SrMg4Y3 [#123], lithium atom occupying a magnesium lattice site, 1 in 16
functional: HSE06
remark: doubtful: it includes the strain energy of another functional's geometry
substitution energy: 0.45 eV

MgCdZn3Te5 [#160]
functional: PET-OMat-S+D3(BJ) (machine-learned potential)
shear modulus (Hill average): 16.33 GPa
Young's modulus (Hill average): 43.46 GPa
elastic constant C11: 67.68 GPa
elastic constant C12: 30.98 GPa
elastic constant C13: 27.32 GPa
elastic constant C33: 79.23 GPa

Ta4FeRh(101) surface [#124], 7.8 Å film
functional: r2SCAN
mean distance to the nearest neighbour: 2.481 Å
distance between the film's outermost nuclei: 6.336 Å
shortest distance between two atoms: 2.308 Å

Pb8Se3Te4S [#6]
functional: HSE06
remark: doubtful: it includes the strain energy of another functional's geometry
energy of mixing from Pb8Se3Te5 and Pb8Se3S5 in the P2/m structure: 8.861 meV/atom

wurtzite-derived beryllium silicon nitride, indium atom occupying a beryllium lattice site, 1 in 8
functional: r2SCAN
theoretical widest gap near the Fermi level: 3.760 eV
theoretical gap between filled and empty levels: 0.773 eV

Sr2RuAlO6 [#225], neutral aluminum-site vacancy, 40-atom cell, from the pure elements
functional: LDA
remark: not the ground state; doubtful: it includes the strain energy of another functional's geometry
defect formation energy: 9.04 eV

Ir2Co2NiAl5(110) surface [#10], 10.6 Å film
functional: PBEsol
surface energy: 2.79 J/m²

Ba2IrCuO6 [#87], potassium atom occupying a barium lattice site, 1 in 6
functional: r2SCAN
remark: not the ground state
density of states within about 0.4 eV of the Fermi level: 0.372 states/eV per atom
spin polarisation near the Fermi level: 58.83 %
net spin moment of the cell: 10.82 μB
largest spin moment on one atom: 1.206 μB

Ag3NO3Se [#161], manganese atom occupying a silver lattice site, 1 in 12
functional: r2SCAN+rVV10
substitution energy: -1.51 eV

HfRh2Ag [#123]
functional: r2SCAN
density of states within about 0.4 eV of the Fermi level: 0.805 states/eV per atom

Pt4Ni3Ga [#139]
functional: PET-OMat-S (machine-learned potential)
lowest optical phonon at the zone centre (negative if imaginary): 72.68 cm⁻¹

Ba5Sr4 [#139], neutral barium-site vacancy (next to 8 Ba), 27-atom cell
functional: HSE06
density of states within about 0.4 eV of the Fermi level: 1.333 states/eV per atom

ReSTe [#216], germanium atom occupying a rhenium lattice site, 1 in 16
functional: LDA
remark: doubtful: the moment doesn't fit the electron count, so bands are partly filled on this k-mesh
net spin moment of the cell: 1.284 μB
largest spin moment on one atom: 0.290 μB

ZrTiZnGa [I-4m2], V substituting for Zr, 1 in 8
functional: r2SCAN+SOC
density of states within about 0.4 eV of the Fermi level: 0.719 states/eV per atom

pyrite-type palladium pernitride, titanium atom occupying a palladium lattice site, 1 in 16
functional: HSE06
theoretical gap between filled and empty levels: 0.000 eV

vanadium diselenide, two-dimensional (2D) nanosheet
functional: PBEsol
work function: 5.47 eV